DFT-PBEsol predicts that the band of the Si-H stretch of SiH2 bonded to I and O (2 modes per cell) at the reacting site after the step O-H* + SiH2I2 → O-SiH2I* + HI on a-SiO<sub>2</sub> with 4.1 surface OH sites per nm² (1.5 nm² supercell) (remark: not checked against measurements; one small patch, and a learned potential made the glass; the product may have lower forms; rough, from few k-points) has an integrated IR absorption intensity per cell, summed over both in-plane polarisations of 61 km/mol.

DFT-PBEsol predicts that the band of the symmetric Si-H stretch of SiH2 bonded to two Ge (one mode per cell) at the reacting site after the step SiH2(g) → SiH2* (at the two atoms of one dimer (bare Ge and bare Ge)) on silicon (001) (clean, 2x1 reconstruction) (2.4 nm² supercell) (remark: not checked against measurements; the product may have lower forms) has an out-of-plane IR intensity per cell of 30 km/mol.